Calculated properties

Y5ZnGa2 [I4/mcm] was studied in DFT (r2SCAN), where its worst-axis ρ$_{0λ}$ equals 61.6 ×10⁻¹⁶ Ω m².

Within DFT (r2SCAN), YPd$_6$Cu$_5$ [#65] is found to have a worst-axis ρ$_{0λ}$ of 21.6 ×10⁻¹⁶ Ω m².

Within DFT (r2SCAN), Cu$_3$TiTe$_2$Se$_2$ [#35] is found to have a worst-axis ρ$_{0λ}$ of 67.6 ×10⁻¹⁶ Ω m².

Ti$_2$RhC [#166] was studied in DFT (r2SCAN), where its worst-axis ρ$_{0λ}$ equals 15.5 ×10⁻¹⁶ Ω m².

Ba2NiSi3 [P-62m] was studied in DFT (r2SCAN), where its worst-axis ρ$_{0λ}$ equals 78.5 ×10⁻¹⁶ Ω m².

Within DFT (r2SCAN), UMoC$_2$ [#62] is found to have a worst-axis ρ$_{0λ}$ of 47.4 ×10⁻¹⁶ Ω m².

Fr$_3$NaCd$_2$F$_9$ [#164] was studied in DFT (r2SCAN), where its worst-axis ρ$_{0λ}$ equals 336 ×10⁻¹⁶ Ω m² and its spin polarization P of the electric current equals -100 %.

Within DFT (r2SCAN), Y$_2$IrPd$_3$Ge$_4$ [#99] is found to have a worst-axis ρ$_{0λ}$ of 39.5 ×10⁻¹⁶ Ω m².